Computed values

1. Si-terminated HfSi(210) slab with SiHF adsorbed (bulk axes b < c < a): rev-vdW-DF2 shortest F–Hf bond length between adsorbate and surface 2.22 Å, shortest silicon-silicon bond from adsorbate to surface 2.46 Å, shortest Si–Hf bond length between adsorbate and surface 2.61 Å, intramolecular F–Si bond length of the adsorbed species 1.80 Å, intramolecular Si–H bond length of the adsorbed species 1.50 Å